First-principles data

| formula | system | method | remark | adsorption energy for molecular (undissociated) adsorption, negative if favorable [eV] |
|---|---|---|---|---|
| bare Ru(0001) | bis(diethylamino)silane adsorbed, 1.57 nm² cell | rev-vdW-DF2//r2SCAN+rVV10 | this method missed its lab check on desorption | -1.21 |
| methylated amorphous SiO2 (a model of SiOCH), with 2.8 Si-CH3 and 1.4 OH per nm² | RuO4 adsorbed on a full inhibitor layer of acetic acid (bound by AcOH + OH* → C2H3O2* + H2O; 0.7 per nm²), 1.45 nm² cell | r2SCAN+rVV10 | not checked against measurements; one patch of a glass that a learned potential made; the slab may have a lower form | -0.61 |
| amorphous Si3N4 with 4.3 NH2 and 4.3 NH per nm² | Ge2H6 adsorbed, 1.16 nm² cell | optB88-vdW//r2SCAN+rVV10 | not checked against measurements; one patch of a glass that a learned potential made; the slab has a lower form | -0.56 |